{"formula": "Ag3ThI2Br6", "sg": "C2/m", "xc": "r2SCAN+rVV10", "computed energy band gap [eV]": 0.0}
{"formula": "La4RhGe", "sg": "C2/c", "xc": "r2SCAN", "computed energy band gap [eV]": 0.0}
{"formula": "EuNiH3", "sg": "Pm-3m", "xc": "r2SCAN", "computed energy band gap [eV]": 0.0}
{"formula": "Cs2AgRuCl6", "sg": "P-3m1", "xc": "HSE06", "computed energy band gap [eV]": 1.7}
{"formula": "Ca3Rh(CN)3", "sg": "P63/m", "xc": "HSE06", "computed energy band gap [eV]": 1.3}
{"formula": "Sc2PtP", "sg": "Amm2", "xc": "r2SCAN", "computed energy band gap [eV]": 0.0}
{"formula": "LiPuO2(AsO4)", "sg": "P-1", "xc": "HSE06", "computed energy band gap [eV]": 3.4}
{"formula": "Ca2CuF6", "sg": "Cmce", "xc": "HSE06", "computed energy band gap [eV]": 5.6}